DFT results

the gas-phase dissociative ionization e⁻ + Sn(dmamp) → Sn⁺ + dmamp + 2 e⁻, dmamp: 1-dimethylamino-2-methyl-2-propoxo by r2SCAN-D4//ωB97X-D3(BJ) (remark: not checked against measurements) => Eth (thermochemical, 0 K) 10.76 eV
rock salt ZnO with In on 4.17% of the cation sites and compensating vacancies on 2.08% of the cation sites, stress-free, one quasi-random Zn45In2O48 cell by r2SCAN (remark: not checked against measurements) => unit-cell parameter a 4.282 Å
interstitial O near the interface of SiO2 on Si3N4, 2.4 Å into the amorphous Si3N4 from interface 1, bonded to 2 Si at charge 0, bonded to 2 Si at charge -2 by HISS (remark: one site in one model; the same calculation in HSE06 missed its lab check) => effective electron correlation energy, U_eff, of the defect in charge state -1 -0.92 eV
barium cadmium antimonide (Ba3Cd2Sb4) (C2/m), r2SCAN structure, axes b < c < a by r2SCAN + Boltzmann transport with a constant mean free path (remark: this method missed its lab check; without dispersion, so weakly bound layers or chains may lie too far apart; its Fermi surface is small, so slight doping could change this greatly; so anisotropic that a polycrystal's value can lie far from the mean) => effective carrier density derived from the magnitude of the averaged Hall coefficient at 295 K 0.0808 ×10²² cm⁻³, Hall-effect mobility at 295 K per nm of carrier mean free path 4.50 cm²/Vs